{"formula": "Sc2HfO5", "sg": "Cmcm", "xc": "PBEsol", "theoretical E_g (direct) [eV]": 4.845}
{"formula": "SnSi₃", "sg": "Pmmn", "case": "-4.5% [010] uniaxial strain, lateral dimensions fixed", "xc": "CAM-B3LYP", "theoretical E_g (direct) [eV]": 3.477}
{"formula": "HgPbF₆", "sg": "R-3", "xc": "HSE06", "remark": "doubtful: it relaxed to a cell whose proportions differ from the given one's by over 8%", "theoretical E_g (direct) [eV]": 2.961}
{"formula": "CdZnGeO₄", "sg": "Imma", "xc": "HSE06", "theoretical E_g (direct) [eV]": 2.375}
{"formula": "Cs₃RbS₂", "sg": "P-4m2", "xc": "HSE06", "theoretical E_g (direct) [eV]": 2.809}
{"formula": "Ag₂Al₂Se₂TeS", "sg": "P1", "case": "at a pressure of 4 GPa", "xc": "PBEsol+D3(BJ)", "theoretical E_g (direct) [eV]": 1.379}
{"formula": "MgCdHg₂Se₄", "sg": "I-42m", "case": "+1.6% [100] uniaxial strain, lateral dimensions fixed", "xc": "HSE06", "theoretical E_g (direct) [eV]": 1.026, "strain energy [meV atom⁻¹]": 1.422, "applied uniaxial stress (σ > 0 for tension) [GPa]": 0.991}
{"formula": "KHg₂AlS₄", "sg": "I222", "case": "at a pressure of 1 GPa", "xc": "HSE06", "theoretical E_g (direct) [eV]": 2.928}
{"formula": "MgCdZnO₃", "sg": "P3m1", "xc": "r2SCAN", "theoretical E_g (direct) [eV]": 0.990}
{"formula": "BiGaO₃", "sg": "Cm", "case": "at a pressure of 3 GPa", "xc": "HISS", "theoretical E_g (direct) [eV]": 4.541}
{"formula": "Cs2TeCl2Br4", "sg": "I4/mmm", "xc": "HSE06", "theoretical E_g (direct) [eV]": 3.177, "orientationally averaged effective hole mass (harmonic average) [m_0]": 1.534}
{"formula": "MgCd2Se3", "sg": "P-3m1", "xc": "WC", "theoretical E_g (direct) [eV]": 0.835}